* initially bare TiN(100) with 1.4 O_N substitutions per nm², recoil ejection of Ti from the surface, out-of-plane outward kick to Ti, recoil energy 8.854 eV, surface bonds 4 Ti-N and 1 Ti-O, 0.20 Å below the highest atom, 0.71 nm² cell, T 0 K, one MD run: r2SCAN molecular dynamics kinetic energy of the Ti along the normal (at 9.01 fs) 7.89 eV, kinetic energy of the Ti along the normal (at 18.96 fs) 6.38 eV, kinetic energy of the Ti along the normal (at 28.37 fs) 4.66 eV, kinetic energy of the Ti along the normal (at 42.15 fs) 2.81 eV, kinetic energy of the Ti along the normal (at 58.84 fs) 1.67 eV, kinetic energy of the Ti along the normal (at 81.29 fs) 1.06 eV
* bare (101) surface of anatase TiO2, Cl atom (bonded to Mo, and to Ti of the surface; Cl-Mo 2.86 Å, Cl-surface Ti 2.39 Å) of intact adsorbed MoOCl4, adsorbed at a surface density of 0.86 × 10¹⁴ per cm²: PBEsol ΔSCF on r2SCAN+rVV10 geometries (remark: not checked against measurements; partly dissociated, with a bond stretched by over 18%; at best metastable, as a reacted form is lower) core-level Cl 2p3/2 binding-energy shift (relative to Cl bonded to Mo in gaseous MoOCl4) -2.46 eV
* 2H-WSe2 (P63/mmc), Cl on Se's site next to Re on W's site, 2H polytype, at the measured lattice, charge 0, atom: Se with 1 Re at 2.44 Å and 2 W at 2.52 Å, 2.4 Å from the defect: r2SCAN ΔSCF (remark: such values missed their lab check, which had only other elements) core-level Se 3d binding-energy shift (relative to the perfect crystal) 0.14 eV, initial-state part of the Se 3d shift (relative to the perfect crystal) 0.13 eV, final-state (screening) part of the Se 3d shift (relative to the perfect crystal) 0.01 eV
* adsorbate-free Co(0001), reaction BCl3 → BCl2* + Cl* (dissociative adsorption), in-plane supercell area 0.84 nm²: RPBE//r2SCAN+rVV10 (remark: r2SCAN+rVV10 missed its lab check on barriers) activation barrier (from the adsorbed state) 0.07 eV, transition-state energy (relative to the separated reactants) 0.14 eV, reverse barrier 0.54 eV, overall barrier (largest rise from any state to a later one) 0.14 eV
* GeS2 in non-crystalline form, reaction Ge-S + H2S → Ge-SH + H-S of one molecule with one Ge-S bond, in the activated complex for reaction at Ge in 4-fold S coordination, cleaving a typical 2.21 Å bond to S that links 2 Ge at an angle of 98°: r2SCAN+rVV10 (remark: a learned potential made the glass) imaginary wavenumber with the rest of the glass held still 692 cm-1, distance from the attacked Ge to the leaving S 2.49 Å, distance from the attacked Ge to the molecule's S 2.44 Å, distance from the molecule's S to the transferred H 1.69 Å, distance from the leaving S to the transferred H 1.57 Å
* lone niobium adatom on suspended monolayer 1H-MoTe2 with one oxygen dopant replacing an Te atom of the upper face: HSE06+rVV10 on r2SCAN+rVV10 geometries (remark: the same calculation in r2SCAN+rVV10 missed its lab check; the top is a crossing of two electronic states) energy relative to the free atom (at the transition state for passing through) -1.64 eV, energy relative to an adatom on the pristine sheet (at the transition state for passing through) 0.66 eV
* AlN(0001) with a 3/4 ratio of F to top-layer Al, after replacement of 4.0 N per nm² with 3 F per N, reaction N(surface) + 3 HF(g) → 3 F(surface) + NH3(g), 1.00 nm² slab cell: r2SCAN+rVV10 (remark: not checked against measurements; a rebuilt layer, which a real surface needn't reach; the polar slab has an unscreened field) mean reaction energy (from zero up to this coverage) -4.71 eV, mean reaction energy (from 3.0 per nm² up to this coverage) -4.35 eV
* Re (rhenium) (P63/mmc), under (0001)[2-1-10] shear, all other stress components relaxed: RPBE (remark: in r2SCAN the structure is unstable, or nearly so, even before it's strained) true shear stress (at 1.4% shear strain) 2.20 GPa, true shear stress (at 3.5% shear strain) 5.44 GPa, true shear stress (at 7% shear strain) 10.6 GPa, true shear stress (at 10.5% shear strain) 14.8 GPa, true shear stress (at 12.2% shear strain) 16.0 GPa, true shear stress (at 14% shear strain) 16.2 GPa
* monoclinic HfO2 (P21/c), Pb on Hf's site, charge +1, spin 1/2, about C1 symmetry, nucleus: Hf with 7 O at 2.04 to 2.22 Å, 2.17 Å from the atom with the most spin: r2SCAN on HSE06 geometries (remark: the isotropic part lacks core polarization) isotropic ¹⁷⁷Hf hyperfine coupling a -14.9 MHz, axial ¹⁷⁷Hf hyperfine coupling b (A∥ = a + 2b) -0.48 MHz
* α-quartz silica (P3221), Mg(Si)–S(O) center, charge -1, spin 1/2, about C1 symmetry, nucleus: O with 2 Si at 1.61 Å, 3.08 Å from the atom with the most spin: r2SCAN on HSE06 geometries quadrupole coupling eQVzz/h of ¹⁷O -4.86 MHz, net spin on the atom (in its Voronoi cell) 0.011 electrons
* MoN (Pnma), B migration by the interstitial mechanism, at rest B takes a site of N and pushes that atom out: PBEsol on rescaled r2SCAN geometries (remark: not checked against measurements) migration barrier for diffusion within the (100) plane (without zero-point energy) 1.41 eV, migration barrier for diffusion within the (100) plane (with zero-point energy from r2SCAN) 1.40 eV
* oxidation reaction of SiH3-GeH3 (cluster representation of SiGe) at its Si–Ge bond with the aqueous H2O2/F⁻ system, 3 extra waters included explicitly, relative to the preassociated etchant at 1 M, multistep oxidation path: ωB97M-V/C-PCM//B3LYP-D4 (remark: this method missed its lab check; ωB97M-V's barriers for Ge and SiGe are far above those from measured etch rates) Gibbs energy barrier at 25 °C (largest rise from the reactants or any minimum reached first) 95.1 kJ/mol, log10 of the Eyring rate per bond in s⁻¹ (25 °C, 1 mol/L of preassociated etchant) -3.9
* amorphous In-Ga-Zn oxide (In:Ga:Zn = 5:1:3), In atom (with a share of the trapped electrons; neighbours O at 2.07, 2.17, 2.21 and 2.23 Å; nearest metal Zn at 3.04 Å; 1.83 Å from the defect) at an O vacancy with one H 3.8 Å away (charge -1; as H on metal; the missing O was bonded to 1 Ga and 2 Zn; the metals nearest to the vacant site are In at 1.6 Å, In at 1.8 Å, Zn at 1.9 Å, Zn at 3.5 Å and In at 3.6 Å): DFT-r2SCAN (remark: a learned potential made the glass; it may ionize in a larger cell; metals trap two of the electrons, and in HSE06 such forms are almost never as stable as charge +1) gain of s electrons in the atom's sphere (relative to the same atom without the defect) 0.05
* Os (osmium) (P63/mmc), Au solute: PBEsol on r2SCAN geometries (remark: the same calculation in r2SCAN missed its lab check on differences between solutes) equilibrium activation energy of diffusion by vacancies, from its most stable site 6.12 eV
* amorphous oxide with a metal composition of In:Ga:Zn = 10:1:1, O atom (bonded to 2 In, 1 Ga and 1 Zn; 3.87 Å from the defect) at interstitial H (charge -1; as a hydroxyl; nearest metals In at 2.4 Å, In at 2.7 Å, In at 2.8 Å, Ga at 2.9 Å and In at 3.4 Å): HSE06 on r2SCAN geometries (remark: such values missed their lab check; a learned potential made the glass; the structure isn't a minimum in HSE06; it may ionize in a larger cell; metals trap two of the electrons, and in HSE06 such forms are almost never as stable as charge +1; includes a lasting rearrangement of the glass) quadrupole coupling C_Q of ¹⁷O -1.70 MHz
* gaseous RhH(O)(CO)3: ωB97X-D3(BJ) (remark: a species has a lower, rearranged form) dipole moment 3.86 D